First-principles data

| compound | case | method | mean in-plane Young's modulus of the sheet [N/m] |
|---|---|---|---|
| CdI2 | nanosheet | PET-OMAD-S (machine-learned potential) | 21.42 |
| SSeW | nanosheet | PET-OMAD-S (machine-learned potential) | 128.6 |
| GaTe | sheet | MACE-MPA-0+D3(BJ) (machine-learned potential) | 53.10 |
| S2W | nanosheet | DFT (PBE) | 138.7 |
| S2V | nanosheet | PET-OMat-S (machine-learned potential) | 79.47 |
| AlN | sheet | DFT (PBEsol) | 112.0 |
| ordered W0.5Mo0.5Te2 | nanosheet | r2SCAN meta-GGA | 86.59 |
| Bi2S3 | nanosheet | SevenNet-l3i5 (machine-learned potential) | 50.47 |